Computed values

- indium selenide (InSe), ultrathin sheet: WC ionization energy 5.97 eV
- tungsten sulfide (WS2), ultrathin sheet: LDA ionization energy 5.93 eV
- BiPSe2Te, ultrathin sheet: PBE (remark: doubtful) ionization energy 4.77 eV
- Ge4SSeTe2, ultrathin sheet: HSE06@PBE ionization energy 4.59 eV
- GaSe, sheet: PBE+D4 ionization energy 5.85 eV
- As2Sb2S3Te2Se, sheet: PBE (remark: doubtful) ionization energy 4.92 eV
- bismuth selenide (Bi2Se3), ultrathin sheet: LDA ionization energy 6.09 eV
- Bi2GeTe4, ultrathin sheet: r2SCAN (remark: doubtful) ionization energy 5.40 eV
- barium tin oxide (BaSn3O4), ultrathin sheet, lattice fixed to that of PbSn3O4: PBE (remark: doubtful) ionization energy 3.01 eV
- Ti2S3Se, sheet: HSE06 ionization energy 6.70 eV
- BN, sheet: PBE ionization energy 5.82 eV
- Mo2SSe3, sheet, -0.75% biaxial strain in its plane: r2SCAN (remark: doubtful) ionization energy 5.82 eV
- ordered In0.5Ga0.5S, ultrathin sheet: PBEsol (remark: doubtful) ionization energy 6.18 eV
- indium telluride (InTe), ultrathin sheet: PBEsol ionization energy 5.05 eV
- GeSb2Se2Te2, ultrathin sheet: PBEsol (remark: doubtful) ionization energy 5.68 eV
- Sb2Te3, sheet, +1.6% uniaxial strain along a shortest lattice vector: PBE ionization energy 5.04 eV
- S2SeTeZr2, ultrathin sheet: PBE ionization energy 4.98 eV
- tin sulfide (SnS2), ultrathin sheet, in-plane εxx = εyy = +1.5%: LDA ionization energy 7.00 eV
- CdZnF4, sheet: HSE06 ionization energy 10.53 eV
- Ge5S4Se4Sn3, ultrathin sheet, in-plane εxx = εyy = +2%: HSE06 (remark: doubtful) ionization energy 5.10 eV
- BiClTe, ultrathin sheet: r2SCAN ionization energy 6.30 eV
- GeSe, ultrathin sheet: r2SCAN+rVV10 ionization energy 4.35 eV
- Mo3SSe5, ultrathin sheet, in-plane εxx = εyy = -0.75%: r2SCAN+rVV10 (remark: doubtful) ionization energy 5.72 eV
- HfNBr, sheet: PBE ionization energy 6.27 eV
- GeS, ultrathin sheet, in-plane εxx = εyy = +2%: LAK (remark: doubtful: it relaxed to a cell whose proportions differ from the given one's by over 8%) ionization energy 5.40 eV
- ordered InTe0.5Se0.5, ultrathin sheet, in-plane εxx = εyy = +1%: PBEsol ionization energy 5.23 eV
- ordered PbS0.5Se0.5, ultrathin sheet: LDA ionization energy 4.52 eV
- In4S2SeTe, ultrathin sheet: HSE06@PBE (remark: doubtful) ionization energy 6.29 eV
- AsBiSe2Te, ultrathin sheet, lattice fixed to that of BiSbSe2Te: PBEsol ionization energy 5.79 eV
- vanadium sulfide (VS2), ultrathin sheet: BLYP ionization energy 5.66 eV
- Sb2Se2Te, ultrathin sheet: rSCAN (remark: doubtful) ionization energy 5.73 eV
- InSbTe3, ultrathin sheet, in-plane εxx = εyy = -1%: PBE (remark: doubtful) ionization energy 4.69 eV